We ran DFT-PBEsol on CoIr (space group P4/mmm, #123) and found that its net moment is 0.4 μB per atom.

When CuNi5O8 (space group F-43m) is calculated with SevenNet-0 (machine-learned potential), the volume is 10 Å³ per atom.

We ran DFT-r2SCAN on ordered TaW₀.₅Mo₀.₅ (space group Immm, #71) and found that its calculated band gap is 0.0 eV.

We ran DFT-PBE on an ultrathin sheet of ordered ScSb₃Se₀.₅S₀.₅Te₅ (remark: doubtful: it includes the strain energy of another functional's geometry) and found that its energy of mixing from ScSb3SeTe5 and ScSb3STe5 as such sheets is -0.170 meV/atom.